crystal	symmetry	theory	remark	result
Ca2F8Rh	C2/m	r2SCAN and HSE06	-	electronic contribution to the dielectric constant 2.45; ε_ion 3.96; refr. index 1.56; optical birefringence 0.074; normal-incidence reflectivity from ε_∞ 0.048; electronic part of the polarisability (α_el) 11.5 Å³ per formula unit
NSe2	P1	r2SCAN and r2SCAN+rVV10	-	electronic contribution to the dielectric constant 5.18; ε_ion 0.18; refr. index 2.28; optical birefringence 1.067; normal-incidence reflectivity from ε_∞ 0.152; electronic part of the polarisability (α_el) 11.7 Å³ per formula unit
hexagonal GaInO3	-	DFT-HSE06	-	electronic contribution to the dielectric constant 3.86; refr. index 1.96; optical birefringence 0.028; normal-incidence reflectivity from ε_∞ 0.106; electronic part of the polarisability (α_el) 6.70 Å³ per formula unit
Ba2In2O5 (barium indate)	C2/m	DFT-HSE06	-	electronic contribution to the dielectric constant 3.83; refr. index 1.96; optical birefringence 0.091; normal-incidence reflectivity from ε_∞ 0.105; electronic part of the polarisability (α_el) 17.9 Å³ per formula unit
PtSnS4	P2/m	r2SCAN and r2SCAN+rVV10	-	electronic contribution to the dielectric constant 9.33; ε_ion 4.01; refr. index 3.05; optical birefringence 0.771; normal-incidence reflectivity from ε_∞ 0.257; electronic part of the polarisability (α_el) 22.0 Å³ per formula unit
B2FeO6Sn	P-1	r2SCAN+U and HSE06	-	electronic contribution to the dielectric constant 3.37; ε_ion 5.11; refr. index 1.84; optical birefringence 0.113; normal-incidence reflectivity from ε_∞ 0.087; electronic part of the polarisability (α_el) 10.4 Å³ per formula unit
weberite-type Ag2F7InMg	-	DFT-r2SCAN	has imaginary modes	electronic contribution to the dielectric constant 2.48; refr. index 1.58; optical birefringence 0.022; normal-incidence reflectivity from ε_∞ 0.050; electronic part of the polarisability (α_el) 12.2 Å³ per formula unit; maximum polar-mode LO frequency ω_LO 588 cm^-1
TlFeF3	Cmmm	r2SCAN+U and HSE06	-	electronic contribution to the dielectric constant 3.13; ε_ion 16.3; refr. index 1.77; optical birefringence 0.022; normal-incidence reflectivity from ε_∞ 0.077; electronic part of the polarisability (α_el) 7.24 Å³ per formula unit
Mg2Pd3O8	C2/m	DFT-HSE06	-	electronic contribution to the dielectric constant 6.00; refr. index 2.45; optical birefringence 0.640; normal-incidence reflectivity from ε_∞ 0.176; electronic part of the polarisability (α_el) 21.9 Å³ per formula unit
HfMn2O8W	Cmmm	DFT-HSE06	-	electronic contribution to the dielectric constant 5.12; refr. index 2.26; optical birefringence 0.429; normal-incidence reflectivity from ε_∞ 0.150; electronic part of the polarisability (α_el) 19.0 Å³ per formula unit
Ba3InO6Rh	R-3c	DFT-HSE06	-	electronic contribution to the dielectric constant 4.46; refr. index 2.11; optical birefringence 0.170; normal-incidence reflectivity from ε_∞ 0.128; electronic part of the polarisability (α_el) 22.2 Å³ per formula unit
LaI3 (lanthanum iodide)	Cmcm	DFT-HSE06	-	electronic contribution to the dielectric constant 4.86; refr. index 2.21; optical birefringence 0.219; normal-incidence reflectivity from ε_∞ 0.141; electronic part of the polarisability (α_el) 21.0 Å³ per formula unit
H4K2N2O2Si	P2_1/c	DFT-r2SCAN	-	electronic contribution to the dielectric constant 2.59; ε_ion 4.33; refr. index 1.61; optical birefringence 0.010; normal-incidence reflectivity from ε_∞ 0.054; electronic part of the polarisability (α_el) 10.3 Å³ per formula unit
BiLaO2S	P3m1	DFT-HSE06	-	electronic contribution to the dielectric constant 6.24; refr. index 2.50; optical birefringence 0.003; normal-incidence reflectivity from ε_∞ 0.183; electronic part of the polarisability (α_el) 14.6 Å³ per formula unit
Al2Ca3N4	P2_1/c	DFT-HSE06	-	electronic contribution to the dielectric constant 4.83; refr. index 2.20; optical birefringence 0.046; normal-incidence reflectivity from ε_∞ 0.140; electronic part of the polarisability (α_el) 16.3 Å³ per formula unit
CrMn5O12	C2/m	r2SCAN+U+rVV10 and HSE06	-	electronic contribution to the dielectric constant 6.45; ε_ion 8.39; refr. index 2.54; optical birefringence 1.110; normal-incidence reflectivity from ε_∞ 0.189; electronic part of the polarisability (α_el) 29.0 Å³ per formula unit
As3Ca2CuZn2	P6_3/mmc	DFT-r2SCAN	-	electronic contribution to the dielectric constant 11.4; ε_ion 7.66; refr. index 3.38; optical birefringence 0.253; normal-incidence reflectivity from ε_∞ 0.296; electronic part of the polarisability (α_el) 30.3 Å³ per formula unit
BiCu2GaSe4	I-42m	DFT-HSE06	-	electronic contribution to the dielectric constant 9.19; refr. index 3.03; optical birefringence 0.217; normal-incidence reflectivity from ε_∞ 0.254; electronic part of the polarisability (α_el) 33.9 Å³ per formula unit
Bi3W2SbO12	P1	DFT-HSE06	-	electronic contribution to the dielectric constant 5.33; refr. index 2.31; optical birefringence 0.069; normal-incidence reflectivity from ε_∞ 0.156; electronic part of the polarisability (α_el) 35.2 Å³ per formula unit
BaPbF6	R-3	DFT-r2SCAN	-	electronic contribution to the dielectric constant 2.58; ε_ion 7.06; refr. index 1.61; optical birefringence 0.057; normal-incidence reflectivity from ε_∞ 0.054; electronic part of the polarisability (α_el) 9.94 Å³ per formula unit
MgW2O6	Pmn21	r2SCAN+U and HSE06	-	electronic contribution to the dielectric constant 9.46; ε_ion 22.5; refr. index 3.08; optical birefringence 0.256; normal-incidence reflectivity from ε_∞ 0.259; electronic part of the polarisability (α_el) 18.3 Å³ per formula unit
FeB2 (iron diboride)	Pnma	DFT-HSE06	-	electronic contribution to the dielectric constant 30.1; refr. index 5.48; optical birefringence 1.678; normal-incidence reflectivity from ε_∞ 0.478; electronic part of the polarisability (α_el) 4.59 Å³ per formula unit
Cu2GeS2Se2Zn	Pmn2_1	DFT-HSE06	-	electronic contribution to the dielectric constant 7.15; refr. index 2.67; optical birefringence 0.040; normal-incidence reflectivity from ε_∞ 0.207; electronic part of the polarisability (α_el) 25.8 Å³ per formula unit
AgGeInTe4	I-4	r2SCAN and r2SCAN+rVV10	-	electronic contribution to the dielectric constant 11.2; ε_ion 2.49; refr. index 3.34; optical birefringence 0.013; normal-incidence reflectivity from ε_∞ 0.291; electronic part of the polarisability (α_el) 41.4 Å³ per formula unit
PdGaCrO6	P42nm	DFT-HSE06	-	electronic contribution to the dielectric constant 10.9; refr. index 3.30; optical birefringence 0.248; normal-incidence reflectivity from ε_∞ 0.286; electronic part of the polarisability (α_el) 16.4 Å³ per formula unit
Ba3S5Si	I4/mcm	DFT-HSE06	-	electronic contribution to the dielectric constant 4.73; refr. index 2.17; optical birefringence 0.017; normal-incidence reflectivity from ε_∞ 0.137; electronic part of the polarisability (α_el) 31.6 Å³ per formula unit
AgCd2GaTe4	I-42m	r2SCAN and r2SCAN+rVV10	-	electronic contribution to the dielectric constant 8.51; ε_ion 2.67; refr. index 2.92; optical birefringence 0.004; normal-incidence reflectivity from ε_∞ 0.240; electronic part of the polarisability (α_el) 44.2 Å³ per formula unit
Bi3Mn4O12(NO3) (bismuth manganese oxynitrate)	P312	DFT-HSE06	-	electronic contribution to the dielectric constant 5.56; refr. index 2.36; optical birefringence 0.300; normal-incidence reflectivity from ε_∞ 0.164; electronic part of the polarisability (α_el) 40.0 Å³ per formula unit
MgAgAs-type LuNiSb	-	DFT-HSE06	-	electronic contribution to the dielectric constant 15.1; refr. index 3.89; optical birefringence 0.000; normal-incidence reflectivity from ε_∞ 0.349; electronic part of the polarisability (α_el) 11.9 Å³ per formula unit
CaZnGeO4	Cmcm	DFT-r2SCAN	-	electronic contribution to the dielectric constant 3.37; ε_ion 5.53; refr. index 1.84; optical birefringence 0.091; normal-incidence reflectivity from ε_∞ 0.087; electronic part of the polarisability (α_el) 9.43 Å³ per formula unit
Cs2HgSe2	Pbam	r2SCAN and r2SCAN+rVV10	-	electronic contribution to the dielectric constant 3.91; ε_ion 2.72; refr. index 1.98; optical birefringence 0.345; normal-incidence reflectivity from ε_∞ 0.108; electronic part of the polarisability (α_el) 23.5 Å³ per formula unit
tetragonal AgTe2Tm	-	r2SCAN and r2SCAN+rVV10	-	electronic contribution to the dielectric constant 9.86; ε_ion 7.61; refr. index 3.14; optical birefringence 0.134; normal-incidence reflectivity from ε_∞ 0.267; electronic part of the polarisability (α_el) 20.2 Å³ per formula unit